Calculated properties

amorphous SiO₂ with 4.1 OH/nm², band of the umbrella of CH3 bonded to Si (2 modes per cell) at the reacting site after the step O-H* + SiMe3(NEt2) → O-SiMe2(NEt2)* + CH4, 1.5 nm² cell
functional: rev-vdW-DF2
remark: not checked against measurements; one small patch, and a learned potential made the glass; the product may have lower forms
infrared intensity I⊥ (per cell, field perpendicular to the surface plane): 19 km/mol